Simulation summary

Q: What does vdW-DF-cx give for Pd2SrAsP in I4mm?
A: The density of states within about 0.4 eV of the Fermi level is 0.422 states/eV per atom.

Q: What does r2SCAN meta-GGA give for a neutral tungsten-on-iridium antisite (WIr) in Ir2WNbO8 in Cmmm (24-atom simulation cell) (remark: doubtful)?
A: The density of states within about 0.4 eV of the Fermi level is 0.338 states/eV per atom.